Calculated properties

Crystal & Case & Theory & Remark & Overall permeation barrier along the optimal minimum-energy path (MEP) through the glass, referenced to the isolated gas species [eV] & Diffusion barrier (highest point on the lowest-barrier path through the glass, relative to the lowest-energy site) [eV] \\
\hline
SiO2 (amorphous, densified) & one Ne atom, in the ring of 7 Si and 7 O forming one cell's limiting constriction, whose centre lies 2.06 Å from the nearest atom of the undistorted network, shortest contact 2.30 Å for Ne···O & PBE0-D3(BJ) on r2SCAN+rVV10 geometries & not checked against measurements; the glass is a bond-switching model & 1.03 & 1.06 \\